amorphous WO3 with 4.1 OH per nm² (a model of tungsten's native oxide), carrying the product of O-H* + Mo(MeCp)(CO)2(NO) → O-Mo(CO)2(NO)* + MeCpH, H2 adsorbed, 1.46 nm² supercell by r2SCAN+rVV10 (remark: includes a rearrangement of the surface; one patch of a glass that a learned potential made; the precursor's own reaction is doubtful) => change in the cell's dipole moment on adsorption (positive if its positive end points outward) 0.18 e Å, zero-point correction to the adsorption energy 0.15 eV, harmonic entropy of adsorption (250 °C, 1 bar) -116 J/(mol K)
amorphous HfO₂ with 6.7 OH/nm², reaction Hf(NEtMe)4 → HfC12H32N4(H)* (in which the surface's O-H bond parts, with what it took from the surface in brackets; Hf(NEtMe)4 = tetrakis(ethylmethylamido)hafnium) at a full inhibitor layer of acetylacetone (enol) (bound by Hacac + OH* → C5H7O2* + H2O; 3.3 per nm²), cell footprint 1.19 nm², gas pressure set to 10 Pa by transition-state theory on optB88-vdW//r2SCAN+rVV10 (remark: not checked against measurements; a product has no bond to the surface, and might desorb; crowded by its periodic images; one patch of a glass that a learned potential made; the product can fall back, so it assumes a further step that takes 1 s; with estimated vibrations) => log10 of the net rate per site in s⁻¹, ignoring competing reactions (150 °C) -22.3, log10 of the net rate per site in s⁻¹, ignoring competing reactions (250 °C) -21.5, log10 of the net rate per site in s⁻¹, ignoring competing reactions (350 °C) -21.0
clean (111) surface of copper, (1-ethyl-1,4-cyclohexadiene)(ethylbenzene)ruthenium adsorbed on a full inhibitor layer of aniline (bound by aniline → C6H6N* + ½ H2; 5.4 per nm²), 1.48 nm² supercell by r2SCAN+rVV10 (remark: not checked against measurements) => molecular adsorption energy (negative if bound) -0.68 eV
bare cubic TaN(100), distorted, reaction MoO2Cl2 → MoOCl2* + O* at a full inhibitor layer of aniline (bound by aniline → C6H6N* + ½ H2; 3.9 per nm²), 1.54 nm² cell, gas at 10 Pa by transition-state theory on optB88-vdW//r2SCAN+rVV10 (remark: not checked against measurements; from a constrained structure, not a true saddle; its electronic state is in doubt; other bonds change too; the adsorbed precursor is ionized, so this holds only at about one per cell; the ideal slab's distortion is peculiar to this cell; with estimated vibrations) => log10 of the net rate per site in s⁻¹, ignoring competing reactions (250 °C) 4.1, log10 of the net rate per site in s⁻¹, ignoring competing reactions (400 °C) 3.3, log10 of the net rate per site in s⁻¹, ignoring competing reactions (550 °C) 2.3
clean (0001) surface of ruthenium, bis(cyclopentadienyl)cobalt adsorbed on a full inhibitor layer of acetic acid (bound by AcOH → C2H3O2* + ½ H2; 7.6 per nm²), cell footprint 1.57 nm², gas pressure set to 10 Pa by transition-state theory on r2SCAN+rVV10 (remark: not checked against measurements; with estimated vibrations) => log10 of the equilibrium fractional coverage by the intact molecule, ignoring reactions (250 °C) -9.8
NH₂/H-terminated Si(100)-(2×1) (one of each per dimer, all NH₂ on the same side of the dimer row), reaction Si-H* + HfCl4 → Si-HfCl3* + HCl, 1.18 nm² supercell by ωB97M-V//r2SCAN+rVV10 (remark: not checked against measurements) => reaction energy (from the separated reactants to the adsorbed products) 0.34 eV, reaction energy (from the separated reactants to the separated products) 0.65 eV, reaction energy (from the separated reactants to the separated products, with the surface annealed) 0.57 eV, desorption energy of the gaseous product 0.31 eV
OH-passivated 4H-SiC(0001) (one Si–OH bond per topmost Si), reaction O-H* + Hf(MeCp)2Me(OMe) → O-Hf(MeCp)2(OMe)* + CH4 (Hf(MeCp)2Me(OMe) = methoxo(methyl)bis(methylcyclopentadienyl)hafnium), cell footprint 0.98 nm², gas pressure set to 10 Pa by transition-state theory on ωB97M-V//r2SCAN+rVV10 (remark: r2SCAN+rVV10 missed its lab check on sticking probabilities; on the hexagonally stacked one of this polytype's two terraces; the saddle may be that of another motion) => Arrhenius activation energy of the reaction from the adsorbed state (250 °C) 1.35 eV, log10 of the rate constant of the reaction from the adsorbed state in s⁻¹ (250 °C) -2.6, log10 of the reverse rate constant in s⁻¹ (250 °C) -6.3, log10 of the reaction probability per collision (250 °C) -13.4
0.50 ML O/Mo(110) in the (2×1) phase (3-fold hollow sites), reaction Ru(EtCp)2 → C14H17Ru* + H* (by C-H scission, with the H going to the surface's O; Ru(EtCp)2 = bis(ethylcyclopentadienyl)ruthenium), 1.12 nm² supercell by rev-vdW-DF2//r2SCAN+rVV10 (remark: not checked against measurements) => reaction energy (from the separated reactants to the adsorbed products) -0.72 eV